DFT results

Within r2SCAN's bands fitted to HSE06's (with spin-orbit coupling), AgAlGeTe<sub>4</sub> (I-4, no. 82) is found to have an input bandgap (HSE06+SOC) of 0.88 eV.
Within r2SCAN+rVV10, Fe<sub>7</sub>Ga (P4/mmm, no. 123) is found to have a width of the hyperbolic energy window of 0.00 eV, a C* value in CIELAB colour space of 2, a L* value of 77, an a* value of 2, a CIE b* of 0.0 and a smallest eigenvalue of the plasma frequency tensor of 5.11 eV.
Within r2SCAN+rVV10, Y<sub>10</sub>Ga<sub>3</sub>Te<sub>3</sub> (P-62m, no. 189) is found to have a calculated density of 5.82 g/cc, an energy above the convex hull of competing phases of 30 meV per atom, a cohesive energy per atom of 4.66 eV per atom and a D(E<sub>F</sub>) of 0.59 per eV per atom.
Within r²SCAN, In<sub>3</sub>AsP<sub>2</sub> (Imm2, no. 44) is found to have an enthalpy of formation of -0.38 eV per atom.